fluorite CaF₂, N_F / HSE06 / distance from the N atom to its nearest neighbour, F (charge +1): 1.47 Å / displacement of the N atom from the lattice site (charge +1): 1.03 Å / distance from the N atom to its nearest neighbour, Ca (charge -1): 2.28 Å / displacement of the N atom from the lattice site (charge -1): 0.00 Å / distance from the N atom to its nearest neighbour, Ca (charge -2): 2.16 Å / displacement of the N atom from the lattice site (charge -2): 0.00 Å
α-AlF3 (R-3c), interstitial N / r²SCAN (remark: the guest may have taken a host atom's site) / distance from the N atom to its nearest neighbour, F (charge +3): 1.41 Å / distance from the N atom to its nearest neighbour, Al (charge -3): 1.78 Å